First-principles data

A neutral N vacancy in Y2Zr2N3 (space group C2/m) (nitrogen chemical potential at its upper limit) was studied in r²SCAN, where its formation energy equals 4.54 eV.